Formula & Symmetry & Method & Volume of the MLFF-optimized structure without DFT optimization [A^3/atom] & MLFF formation energy E$_{form}$ of the MLFF-optimised structure without DFT re-optimisation [eV per atom] & Machine-learned force field energy above the hull of competing phases (MLFF-optimised geometry, not optimised by DFT) [meV atom⁻¹] \\
\hline
Y$_2$Fe$_3$ & P4$_3$32, cubic & a learned potential, on a structure that the potential relaxed and DFT didn't & 19.63 & 0.361 & 391 \\
Ba7H12 & P-6 & a learned potential, on a structure that the potential relaxed and DFT didn't & 18.90 & -0.512 & 72 \\
Sr$_2$Ta$_4$H$_{11}$ & Cm, monoclinic & a learned potential, on a structure that the potential relaxed and DFT didn't & 10.31 & -0.288 & 64 \\
Rh$_2$InTe & Pmn2$_1$, orthorhombic & a learned potential, on a structure that the potential relaxed and DFT didn't & 18.27 & -0.394 & 78 \\
CaFeAl$_2$ & Cmcm, orthorhombic & a learned potential, on a structure that the potential relaxed and DFT didn't & 19.32 & -0.115 & 147 \\
ZnWN$_2$ & P6$_3$/mmc, hexagonal & a learned potential, on a structure that the potential relaxed and DFT didn't & 9.79 & -0.345 & -27 \\
BeB$_{10}$CAs$_2$ & Cm, monoclinic & a learned potential, on a structure that the potential relaxed and DFT didn't & 9.26 & -0.098 & 117 \\
HfOH & P4/nmm, tetragonal & a learned potential, on a structure that the potential relaxed and DFT didn't & 10.05 & -2.014 & 204 \\
AgBaOF & P4/nmm, tetragonal & a learned potential, on a structure that the potential relaxed and DFT didn't & 16.83 & -2.186 & 219 \\
TaBeB & P63/mmc & a learned potential, on a structure that the potential relaxed and DFT didn't & 9.83 & -0.698 & 21 \\
PbMnSiO$_4$ & Pnma, orthorhombic & a learned potential, on a structure that the potential relaxed and DFT didn't & 13.85 & -2.294 & 37 \\
Sc$_4$MnRuO & F$\bar{4}$3m, cubic & a learned potential, on a structure that the potential relaxed and DFT didn't & 16.50 & -1.073 & 106 \\
Ti5Te6 & C2/m & a learned potential, on a structure that the potential relaxed and DFT didn't & 23.19 & -0.656 & 167 \\
Na$_4$CaTi$_4$Te$_9$ & I4/mmm, tetragonal & a learned potential, on a structure that the potential relaxed and DFT didn't & 26.85 & -0.916 & 129 \\
La$_2$HfO$_5$ & C2/c, monoclinic & a learned potential, on a structure that the potential relaxed and DFT didn't & 14.04 & -3.850 & 32 \\
NaNb$_4$B$_6$S$_2$ & P$\bar{3}$m1, trigonal & a learned potential, on a structure that the potential relaxed and DFT didn't & 11.41 & -0.912 & 54 \\
Cr$_2$ReC & R$\bar{3}$m, rhombohedral & a learned potential, on a structure that the potential relaxed and DFT didn't & 10.96 & 0.017 & 81 \\
SrPt$_3$H$_4$ & Pm$\bar{3}$n, cubic & a learned potential, on a structure that the potential relaxed and DFT didn't & 10.49 & -0.095 & 320 \\
Li$_3$WO$_5$H & P$\bar{1}$, triclinic & a learned potential, on a structure that the potential relaxed and DFT didn't & 9.49 & -2.185 & 35 \\
Mn$_3$IrB & Pm$\bar{3}$m, cubic & a learned potential, on a structure that the potential relaxed and DFT didn't & 11.96 & 0.109 & 417 \\
Ag$_2$S$_2$O$_7$ (silver pyrosulfate) & P1, triclinic & a learned potential, on a structure that the potential relaxed and DFT didn't & 13.45 & -1.156 & 20 \\
K$_2$CuO$_9$H$_{13}$ & P$\bar{1}$, triclinic & a learned potential, on a structure that the potential relaxed and DFT didn't & 10.64 & -1.149 & 45 \\
PbCuO$_2$ & Imma, orthorhombic & a learned potential, on a structure that the potential relaxed and DFT didn't & 13.88 & -0.933 & 15 \\
CdHf$_2$O$_5$ & C2/c, monoclinic & a learned potential, on a structure that the potential relaxed and DFT didn't & 11.53 & -3.157 & 100 \\
Pd3InAs3 & R-3m & a learned potential, on a structure that the potential relaxed and DFT didn't & 17.94 & -0.207 & 268 \\
CdSb$_2$As$_2$ & P2$_1$/c, monoclinic & a learned potential, on a structure that the potential relaxed and DFT didn't & 27.11 & -0.006 & 57 \\